Simulation summary

Within PET-OMat-S (machine-learned potential), Lu3 S2 Te1 (No. 164) is found to have an energy of formation of -1.61 eV per atom.
Within PBEsol, SrTe (P63/mmc) (-1.2% uniaxial strain along [11-20]) is found to have an energy relative to the unstrained cell of 0.721 meV/atom and a uniaxial stress, positive in tension of -0.514 GPa.
Within r2SCAN, CaAg2GeSi (I4mm) is found to have a resistivity from phonons at 300 K (in the basal plane) of 12.32 μΩ cm, a resistivity from phonons at 300 K (along c) of 7.666 μΩ cm, an electron-phonon coupling constant λ of 0.270 and an electrons' mean free path at 300 K of 15.50 nm.
Within PBEsol, BeCd3Te3S (Cm) (remark: without LO-TO splitting) is found to have a top optical phonon of 513 cm⁻¹.
Ca3 Co1 O6 (No. 12) was studied in r2SCAN, where its energy of formation equals -2.15 eV per atom.
Within WC, dipotassium diselenide (No. 64) is found to have a calculated band gap of 1.48 eV.
Within PBEsol+U, Al2 Br1 Cu1 S3 (No. 8) is found to have a volume of 21.0 Å³ per atom.
Within r2SCAN+D3(BJ)-ATM, BaSr2Al2MoO9 (P-3m1) is found to have a mean electronic relative permittivity of 4.654 and a long-wavelength refractive index (mean over directions) of 2.157.
Within HSE06, Cs2 H6 Pd1 (No. 225) is found to have a calculated band gap of 4.38 eV.
Within HISS, Al1 As3 Ga4 Sb2 (No. 160) (-1.2% (10$\bar{1}$0) biaxial strain) is found to have a calculated smallest direct gap of 0.783 eV, an energy relative to the unstrained cell of 3.501 meV/atom and a mean in-plane stress, positive in tension of -1.907 GPa.
Within r2SCANh, Cs1 S1 Sc1 Te1 (No. 160) is found to have a calculated band gap of 1.54 eV.
Within vdW-DF2, EuCuGe3 (I4mm) is found to have a volume of 22.4 Å³ per atom.
Within r2SCAN+D3(BJ)-ATM, Ge2 Mg1 O5 (No. 63) is found to have a mean electronic relative permittivity of 3.507 and a long-wavelength refractive index (mean over directions) of 1.873.
Within HSE06, KClF2 (P63/mmc) is found to have a calculated smallest direct gap of 5.269 eV.
Within r2SCAN, TiZnBi (I4/mmm) (+1.8% shear strain between [110] and [001]) is found to have a mean distance to the nearest neighbour of 2.833 Å, a shortest distance from Ti to its first shell of neighbours of 2.770 Å and a longest distance from Ti to its first shell of neighbours of 3.011 Å.
Within PBEsol, MgCu (Cmcm) is found to have an energy of formation of -0.04 eV per atom.
Within HSE06, copper(I) tetracyanoborate (No. 215) (-2.4% (001) biaxial strain) is found to have a calculated smallest direct gap of 4.932 eV.
Within r2SCAN+D4, Cd1 Mg1 O3 Zn1 (No. 164) (uniaxial [0001] strain of -2%) is found to have a volume of 10.5 Å³ per atom.
MgSnO3 (Cmcm) was studied in HSE06, where its volume equals 10.8 Å³ per atom.
Mn1 O3 Pt1 (No. 148) was studied in HSE06, where its calculated smallest direct gap equals 2.906 eV and its largest spin moment on one atom equals 4.288 μB.
Within HSE06, ordered PbSe$_{0.8}$Te$_{0.2}$ (No. 12) (uniaxial [001] strain of +1.5%) is found to have a lattice constant a of 14.62 Å, a lattice constant b of 4.390 Å, a lattice constant c of 10.98 Å, a density of 8.048 g/cm³, a mean distance to the nearest neighbour of 3.083 Å and a shortest distance from Te to its first shell of neighbours of 3.201 Å.
Within EAM (force field), Ag4 Au1 Cu1 (No. 12) (remark: doubtful: the cell and its end members may not have kept one structure) is found to have an energy of mixing from AuAg2 and CuAg2 in the Immm structure of -6.701 meV/atom.
Within r2SCAN, Bi1 S3 Se1 Tl2 Y1 (No. 6) is found to have a static permittivity of 53.0.
Within PBEsol, Ge3 La2 Ni1 (No. 25) is found to have a resistivity at 300 K of 79.9 μΩ cm.